DFT results

Compound & Symmetry & Case & Theory & Remark & Result \\
\hline
Ga$_2$SeS & R3m, no. 160 & free-standing 2D crystal, layer number N = 1 & DFT (PBE) & - & hole eff. mass (directional harmonic avg.) 2.943 mₑ \\
Cd$_2$Zn$_8$Te$_5$SSe$_4$ & Pm, no. 6 & - & DFT (PBE) & - & hole eff. mass (directional harmonic avg.) 0.277 mₑ \\
3R-molybdenum diselenide & R3m, no. 160 & free-standing 2D crystal, 5 layers thick & PBE+D3(BJ) & - & hole eff. mass (directional harmonic avg.) 0.873 mₑ \\
Cs$_2$NbSbO$_6$ & Fm-3m, no. 225 & - & DFT-LDA & doubtful & hole eff. mass (directional harmonic avg.) 0.859 mₑ \\
HfSSe & P3m1, no. 156 & - & r2SCAN meta-GGA & - & hole eff. mass (directional harmonic avg.) 0.317 mₑ \\
BiSbS$_3$ & Cm, no. 8 & free-standing 2D crystal, layer number N = 1 & PBE+D3(BJ) & - & hole eff. mass (directional harmonic avg.) 1.438 mₑ \\
Cd$_5$HgS$_3$Se$_3$ & Pm, no. 6 & - & revPBE+D3(BJ) & - & hole eff. mass (directional harmonic avg.) 0.199 mₑ \\
Ba$_2$SrZr$_2$SnO$_9$ & Cmmm, no. 65 & - & DFT (PBEsol) & - & hole eff. mass (directional harmonic avg.) 1.154 mₑ \\
Cd$_3$TeSe$_2$ & Cmc2$_1$, no. 36 & - & r2SCAN meta-GGA & - & hole eff. mass (directional harmonic avg.) 0.265 mₑ \\
ZnCdIn$_4$S$_8$ & F-43m, no. 216 & - & r2SCAN meta-GGA & - & hole eff. mass (directional harmonic avg.) 0.983 mₑ; ΔE$_{mix}$ vs. Fd-3m ZnIn$_2$S$_4$ and Fd-3m CdIn$_2$S$_4$ 7.429 meV atom⁻¹ \\
MnS2 & P-1 & sheet, 2 layers & DFT-LDA & - & hole eff. mass (directional harmonic avg.) 9.146 mₑ \\
ScSbTe$_3$ & P2/m, no. 10 & - & r2SCAN+D3(BJ)-ATM & doubtful & hole eff. mass (directional harmonic avg.) 0.284 mₑ \\
WMoS2Se2 & Cm & - & vdW-DF & - & hole eff. mass (directional harmonic avg.) 0.754 mₑ \\
YPb$_2$VO$_6$ & Amm2, no. 38 & - & DFT (PBEsol) & - & hole eff. mass (directional harmonic avg.) 0.714 mₑ; Hill-averaged shear modulus G$_H$ 21.17 GPa; Young's modulus (Voigt–Reuss–Hill average) 57.52 GPa; Poisson's ratio from the Hill-averaged bulk and shear moduli 0.358; polycrystalline P-wave velocity 3.680 km/s \\
BaCaHf$_2$O$_6$ & I-42m, no. 121 & - & mBJ & doubtful & hole eff. mass (directional harmonic avg.) 1.753 mₑ \\
Li$_2$CdCl$_4$ & Fd-3m, no. 227 & - & SCAN & doubtful & hole eff. mass (directional harmonic avg.) 1.122 mₑ \\
BaCaZnN$_2$ & Cmcm, no. 63 & - & DFT-LDA & - & hole eff. mass (directional harmonic avg.) 0.596 mₑ \\
PbCdTeSO$_6$ & Pm, no. 6 & - & DFT (PBE) & - & hole eff. mass (directional harmonic avg.) 1.265 mₑ \\
NaLi$_3$Nb$_4$O$_{12}$ & R3, no. 146 & - & DFT (PBE) & - & hole eff. mass (directional harmonic avg.) 2.391 mₑ; ΔE$_{mix}$ vs. R-3 LiNbO$_3$ and R-3 NaNbO$_3$ 6.211 meV atom⁻¹ \\
beta-vanadium pentoxide & - & free-standing 2D crystal, layer number N = 1 & PBE+D3(BJ) & doubtful & hole eff. mass (directional harmonic avg.) 4.039 mₑ \\
4H-lead iodide & - & - & GLLB-SC & - & hole eff. mass (directional harmonic avg.) 1.089 mₑ \\
Sn$_2$GeSe$_6$ & P-31m, no. 162 & free-standing 2D crystal, 2 layers thick & DFT (PBE) & - & hole eff. mass (directional harmonic avg.) 0.314 mₑ \\
SnGe$_2$N$_4$ & Pm, no. 6 & - & r2SCAN meta-GGA & doubtful & hole eff. mass (directional harmonic avg.) 2.337 mₑ \\
InGaAlPAs$_2$ & Pm, no. 6 & - & DFT (PBEsol) & - & hole eff. mass (directional harmonic avg.) 0.125 mₑ; ΔE$_{mix}$ vs. Pm Ga$_2$AlPAs$_2$ and Pm In$_2$AlPAs$_2$ 3.840 meV atom⁻¹ \\
H$_4$SnN$_2$F$_2$ & C2/m, no. 12 & free-standing 2D crystal, 2 layers thick & rev-vdW-DF2 & doubtful & hole eff. mass (directional harmonic avg.) 0.876 mₑ \\
LiNbO3-type magnesium metasilicate & - & - & DFT-LDA & - & hole eff. mass (directional harmonic avg.) 1.803 mₑ \\
K$_2$Sn$_2$AsSb & P3m1, no. 156 & - & DFT (PBE) & doubtful: the gap is so narrow that the bands may be inverted & hole eff. mass (directional harmonic avg.) 0.355 mₑ \\
HfZr$_2$TiS$_6$O$_2$ & C2, no. 5 & - & WC & - & hole eff. mass (directional harmonic avg.) 0.676 mₑ \\
MgZn$_2$Cd$_3$O$_6$ & Cm, no. 8 & - & mBJ & - & hole eff. mass (directional harmonic avg.) 1.037 mₑ \\
hafnium trisulfide (HfS$_3$) & P2$_1$/m, no. 11 & free-standing 2D crystal, layer number N = 1 & optB88-vdW & - & hole eff. mass (directional harmonic avg.) 0.459 mₑ \\
Na6AsPS4Se4 & P1 & - & revTPSS & - & hole eff. mass (directional harmonic avg.) 0.856 mₑ \\
NaNCO & Cm, no. 8 & - & SCAN & - & hole eff. mass (directional harmonic avg.) 2.566 mₑ \\